{"compound": "Cs6InAs3", "space_group": "P21/m", "method": "r²SCAN+rVV10", "magnetization M [μB per atom]": 0.00}
{"compound": "Co3FeO6", "space_group": "R3, no. 146", "method": "PBE", "largest site-resolved magnetic moment [Bohr magnetons]": 0.97, "saturation magnetisation μ_0M_s [T]": 0.13, "ferromagnetic stabilization energy relative to the lowest competing magnetic order [meV per magnetic atom]": 3}
{"compound": "MnCl2", "space_group": "Pnnm, no. 58", "method": "r²SCAN+U", "maximum altermagnetic spin splitting [eV]": 0.38, "mean altermagnetic band splitting [eV]": 0.091, "E(lowest non-altermagnetic order) − E(lowest altermagnetic order) [meV per magnetic atom]": 13.4}
{"compound": "Co2RhO6", "space_group": "P-31m", "system": "double counting: fixed, kelvin: 600", "method": "PBEsol+DMFT at 600 K with a fixed double counting, paramagnetic", "DMFT spectral gap in the paramagnetic state [eV]": 0.0, "DFT+DMFT mass enhancement factor": 1.5, "Sommerfeld coefficient γ per formula unit from DMFT [mJ/(mol K²)]": 40.0, "max. long-lived local moment m_z (DMFT, PM phase) [Bohr magnetons]": 0.5, "largest equal-time local moment ⟨m_z²⟩^(1/2) from dynamical mean-field theory (DMFT) [Bohr magnetons]": 1.53}
{"compound": "NiV2Br6", "space_group": "P2/m, no. 10", "method": "r²SCAN+rVV10", "remark": "the magnetic order is undecided", "magnetization M [μB per atom]": 0.00}
{"compound": "Cs2AsF5", "space_group": "Cmcm, no. 63", "method": "r²SCAN", "E_f [eV per atom]": -2.69}
{"compound": "NaSr2Ni3", "space_group": "P63/mmc, no. 194", "method": "r²SCAN", "E_f [eV per atom]": -0.03}
{"compound": "ThGeS", "space_group": "I4/mmm, no. 139", "method": "r²SCAN", "E_f [eV per atom]": -1.59}